formula  case  method  remark  result
bimolecular gas-phase exchange SnCl<sub>4</sub> + SiH<sub>2</sub>I<sub>2</sub> → SnCl<sub>3</sub>I + SiH<sub>2</sub>ClI  -  transition-state theory with Eckart tunneling on PW6B95-D3(BJ)//ωB97X-D3(BJ)  not checked against measurements  log₁₀ of the rate coefficient in cm³ molecule⁻¹ s⁻¹ at 100 °C in the high-pressure limit -27.2; log₁₀ of the rate coefficient in cm³ molecule⁻¹ s⁻¹ at 200 °C in the high-pressure limit -24.6; log₁₀ of the rate coefficient in cm³ molecule⁻¹ s⁻¹ at 300 °C in the high-pressure limit -22.9; log₁₀ of the rate coefficient in cm³ molecule⁻¹ s⁻¹ at 400 °C in the high-pressure limit -21.6
the gas-phase abstraction Zn(C2H5)2 + OH → Zn(C2H4)(C2H5) + H2O  -  transition-state theory with Eckart tunneling on PW6B95-D3(BJ)//ωB97X-D3(BJ)  in ωB97M-V at 300 °C it's limited by collisions, so only an upper bound; overstated, as the saddle lies below the reactants  log₁₀ of the rate coefficient in cm³ molecule⁻¹ s⁻¹ at 100 °C in the high-pressure limit -9.2; log₁₀ of the rate coefficient in cm³ molecule⁻¹ s⁻¹ at 200 °C in the high-pressure limit -9.2; log₁₀ of the rate coefficient in cm³ molecule⁻¹ s⁻¹ at 300 °C in the high-pressure limit -9.2; log₁₀ of the rate coefficient in cm³ molecule⁻¹ s⁻¹ at 400 °C in the high-pressure limit -9.1
the gas-phase ligand exchange TaBr5 + AlH3 → TaHBr4 + AlH2Br  -  transition-state theory with Eckart tunneling on PBE0-D3(BJ)//ωB97X-D3(BJ)  not checked against measurements; in ωB97M-V at 300 °C it's limited by collisions, so only an upper bound; overstated, as the saddle lies below the reactants  log₁₀ of the rate coefficient in cm³ molecule⁻¹ s⁻¹ at 100 °C in the high-pressure limit -9.4; log₁₀ of the rate coefficient in cm³ molecule⁻¹ s⁻¹ at 200 °C in the high-pressure limit -9.3; log₁₀ of the rate coefficient in cm³ molecule⁻¹ s⁻¹ at 300 °C in the high-pressure limit -9.3; log₁₀ of the rate coefficient in cm³ molecule⁻¹ s⁻¹ at 400 °C in the high-pressure limit -9.3
gas-phase oxidative-addition pathway from RhCl(CO) + CH<sub>3</sub>OH to RhH(CH<sub>3</sub>O)Cl(CO)  -  transition-state theory with Eckart tunneling on PBE0-D3(BJ)//ωB97X-D3(BJ)  the same calculation in ωB97M-V missed its lab check on rates; needs a change of spin, so may be far slower; may be far slower at low pressure  common logarithm of the limiting high-pressure second-order rate constant in cm³/(molecule·s) at 100 °C via the singlet pathway -19.2; common logarithm of the limiting high-pressure second-order rate constant in cm³/(molecule·s) at 200 °C via the singlet pathway -18.1; common logarithm of the limiting high-pressure second-order rate constant in cm³/(molecule·s) at 300 °C via the singlet pathway -17.4; common logarithm of the limiting high-pressure second-order rate constant in cm³/(molecule·s) at 400 °C via the singlet pathway -16.8
the gas-phase addition MoO2Br2 + NH3 → Mo(NH2O)(OH)Br2  -  transition-state theory with Eckart tunneling on ωB97M-V//ωB97X-D3(BJ)  not checked against measurements; part of the path wasn't followed, so the barrier may be higher; needs a change of spin, so may be far slower; may be far slower at low pressure  log10 of the triplet-channel high-pressure limiting rate coefficient in cm³ molecule⁻¹ s⁻¹ at 100 °C -50.9; log10 of the triplet-channel high-pressure limiting rate coefficient in cm³ molecule⁻¹ s⁻¹ at 200 °C -43.0; log10 of the triplet-channel high-pressure limiting rate coefficient in cm³ molecule⁻¹ s⁻¹ at 300 °C -37.8; log10 of the triplet-channel high-pressure limiting rate coefficient in cm³ molecule⁻¹ s⁻¹ at 400 °C -34.2
gas-phase reaction MoCl5 + Si(OCH3)(OSiH3)3 → Mo(CH3O)Cl4 + SiCl(OSiH3)3  second reactant: a molecular model of a methoxy group; surface modeled: silica  transition-state theory with Eckart tunneling on PW6B95-D3(BJ)//ωB97X-D3(BJ)  not checked against measurements  log₁₀ of the rate coefficient in cm³ molecule⁻¹ s⁻¹ at 100 °C in the high-pressure limit -22.3; log₁₀ of the rate coefficient in cm³ molecule⁻¹ s⁻¹ at 200 °C in the high-pressure limit -21.3; log₁₀ of the rate coefficient in cm³ molecule⁻¹ s⁻¹ at 300 °C in the high-pressure limit -20.6; log₁₀ of the rate coefficient in cm³ molecule⁻¹ s⁻¹ at 400 °C in the high-pressure limit -20.1
insertion reaction SiHCl<sub>3</sub> + SiH<sub>2</sub> → SiH<sub>3</sub>SiCl<sub>3</sub> in the gas phase  -  transition-state theory with Eckart tunneling on r2SCAN-D4//ωB97X-D3(BJ)  the same calculation in ωB97M-V missed its lab check on rates; part of the path wasn't followed, so the barrier may be higher; overstated, as the saddle lies below the reactants; may be far slower at low pressure  log₁₀ of the rate coefficient in cm³ molecule⁻¹ s⁻¹ at 100 °C in the high-pressure limit -9.5; log₁₀ of the rate coefficient in cm³ molecule⁻¹ s⁻¹ at 200 °C in the high-pressure limit -10.0; log₁₀ of the rate coefficient in cm³ molecule⁻¹ s⁻¹ at 300 °C in the high-pressure limit -10.5; log₁₀ of the rate coefficient in cm³ molecule⁻¹ s⁻¹ at 400 °C in the high-pressure limit -10.8
gas-phase silylation Ru(acac)2(CO)2 + SiH4 → Ru(SiH3)(acac)(CO)2 + Hacac  Hacac: acetylacetone (enol), acac: acetylacetonate  transition-state theory with Eckart tunneling on r2SCAN-D4//ωB97X-D3(BJ)  not checked against measurements; part of the path wasn't followed, so the barrier may be higher  log₁₀ of the rate coefficient in cm³ molecule⁻¹ s⁻¹ at 100 °C in the high-pressure limit -25.2; log₁₀ of the rate coefficient in cm³ molecule⁻¹ s⁻¹ at 200 °C in the high-pressure limit -22.7; log₁₀ of the rate coefficient in cm³ molecule⁻¹ s⁻¹ at 300 °C in the high-pressure limit -21.0; log₁₀ of the rate coefficient in cm³ molecule⁻¹ s⁻¹ at 400 °C in the high-pressure limit -19.8